Simulation summary

* tetragonal Co-Cu-Sn compound CoCuSn4 in P4/mmm, No. 123: HSE ΔEf 0.10 eV/atom
* triclinic Ag-Au-Sn-Bi compound AgAuSn4Bi6 in P1, No. 1: HSE ΔEf 0.11 eV/atom
* Y2Cu2Sn in Cmmm: HSE ΔEf -0.52 eV/atom
* trigonal C1 Ge5 Si2 in P3m1, No. 156: GGA-PBEsol ΔEf 0.32 eV/atom
* rhombohedral ordered VSi0.25Ge0.75 in R3, No. 146: HSE ΔEf -0.36 eV/atom
* orthorhombic V-Cu compound VCu2 in Cmcm, No. 63: HSE ΔEf 0.22 eV/atom
* MoPt3 in P4/mmm: GGA-PBEsol ΔEf -0.29 eV/atom
* Ti3AuN2 in P63/mmc: GGA-PBEsol ΔEf -1.46 eV/atom
* hexagonal Zr-Zn compound ZrZn3 in P63/mmc, No. 194: rMS-RPBEl (remark: doubtful: it includes the strain energy of another functional's geometry) ΔEf -0.31 eV/atom
* trigonal Cl6 Ge1 Rb1 Sc1 in P312, No. 149: GAM ΔEf -1.64 eV/atom
* triclinic Ta-Ti-Mo compound TaTiMo10 in P-1, No. 2: HSE ΔEf -0.10 eV/atom
* Sc2SeS in R3m: optPBE-vdW ΔEf -1.86 eV/atom
* monoclinic Rh-Ni compound Rh3Ni2 in C2/m, No. 12: LDA (remark: doubtful: it includes the strain energy of another functional's geometry) ΔEf 0.04 eV/atom
* tetragonal La-Au-Zn compound LaAu5Zn in I-4m2, No. 119: r²SCAN ΔEf -0.54 eV/atom
* monoclinic calcium arsenide CaAs2 in P21/m, No. 11: GGA-PBEsol ΔEf -0.76 eV/atom
* monoclinic Au-Ag-Sn compound AuAg4Sn in C2/m, No. 12: MACE-MPA-0 (machine-learned potential) ΔEf -0.05 eV/atom
* orthorhombic Zr-Ag-Ga compound Zr2AgGa in Pmm2, No. 25: HSE (remark: doubtful: it includes the strain energy of another functional's geometry) ΔEf -0.28 eV/atom
* ZrCuSi2 in P4/nmm: r²SCAN+SOC ΔEf -0.54 eV/atom
* trigonal Mg6 O1 Se5 in P31m, No. 157: HSE (remark: doubtful: it includes the strain energy of another functional's geometry) ΔEf -1.58 eV/atom
* Mn3Ni in Pm-3m: GGA-PBEsol (remark: doubtful) ΔEf -0.02 eV/atom
* Ti3Rh2NiGaAl2 in Amm2: LDA (remark: doubtful: it includes the strain energy of another functional's geometry) ΔEf -0.73 eV/atom
* monoclinic lithium hafnium platinum oxide Li4HfPtO6 in C2, No. 5: SevenNet-l3i5 (machine-learned potential) ΔEf -2.06 eV/atom
* trigonal Au1 Ni1 Sb1 Sn1 in P3m1, No. 156: LDA ΔEf -0.25 eV/atom
* tetragonal ordered In0.5Al0.5Te in I4/mcm, No. 140: PET-OMat-S (machine-learned potential) ΔEf -0.40 eV/atom
* tetragonal Zr-Zn compound Zr2Zn in I4/mmm, No. 139: GGA-PBEsol ΔEf -0.18 eV/atom
* tetragonal Ti-Ni compound Ti3Ni in P4/mmm, No. 123: r²SCAN ΔEf -0.19 eV/atom
* CuSn2As3 in Cc: GGA-PBEsol ΔEf -0.04 eV/atom
* monoclinic Cd4 Pb1 Se3 Te2 in Cm, No. 8: r²SCAN ΔEf -0.61 eV/atom
* NaO3 in P21: MS1 (remark: doubtful: it includes the strain energy of another functional's geometry) ΔEf -0.54 eV/atom
* orthorhombic magnesium thorium sulfide Mg2ThS4 in Cmmm, No. 65: GGA-PBEsol ΔEf -1.54 eV/atom
* tetragonal cerium scandium silicide CeScSi in I4/mmm, No. 139: MACE-MPA-0 (machine-learned potential) ΔEf -0.54 eV/atom
* hexagonal calcium silver arsenide CaAgAs in P63mc, No. 186: SCAN+rVV10 ΔEf -0.84 eV/atom